bare Si(001)-2×1, band of the bend of SiH bonded to two Cl and Ge (the lower in wavenumber of 2 such; one mode per cell) at the reacting site after the step SiH2Cl2(g) → SiHCl2* + H* (at the two atoms of one dimer (bare Si and bare Ge)), 2.4 nm² cell / r2SCAN+rVV10 (remark: the product may have lower forms) / harmonic wavenumber 736 cm-1 / harmonic wavenumber with D in place of H 560 cm-1
amorphous SiO<sub>2</sub> with a surface OH density of 4.1 nm⁻², loss peak (mostly the O-H stretch of hydrogen-bonded OH bonded to Si) in the infrared difference spectrum (after less before, reacting groups only, field normal to the surface, 20 cm-1 line width) of the step O-H* + SiMe3(NMe2) → O-SiMe2(NMe2)* + CH4, 1.5 nm² cell / r2SCAN+rVV10 (remark: such values missed their lab check in r2SCAN+rVV10; one small patch, and a learned potential made the glass; noisy force constants; the product may have lower forms) / harmonic wavenumber 3604 cm-1
bare α-Al<sub>2</sub>O<sub>3</sub>(0001) slab, band of the antisymmetric deformation of CH3 bonded to N (mixed with the antisymmetric deformation of CH3 bonded to Si; 4 modes per cell) at the reacting site after the step SiMe3(NMe2) → SiMe3* + NMe2*, 1.4 nm² cell / r2SCAN+rVV10 (remark: such values missed their lab check in r2SCAN+rVV10; the product may have lower forms) / harmonic wavenumber (intensity-weighted mean) 1477 cm-1 / harmonic wavenumber with D in place of H 1064 cm-1
β-Si<sub>3</sub>N<sub>4</sub>(0001) with surface densities of 6.0 nm⁻² for NH<sub>2</sub> and 6.0 nm⁻² for NH, band of the antisymmetric N-H stretch of hydrogen-bonded NH2 bonded to Si (one mode per cell) at the reacting site after the step N-H* + Hf(NEtMe)4 → N-Hf(NEtMe)3* + HNEtMe, 1.5 nm² cell / DFT-PBEsol (remark: such values missed their lab check in r2SCAN+rVV10; the product may have lower forms) / harmonic wavenumber 3448 cm-1
m-HfO<sub>2</sub>(-111) surface without adsorbates, band of the umbrella of CH3 bonded to N (mixed with the antisymmetric deformation of CH3 bonded to N; 2 modes per cell) at the reacting site after the step SiMe3(NMe2) → SiMe3* + NMe2*, 1.3 nm² cell / DFT-PBEsol (remark: such values missed their lab check in r2SCAN+rVV10; the product may have lower forms) / harmonic wavenumber (intensity-weighted mean) 1365 cm-1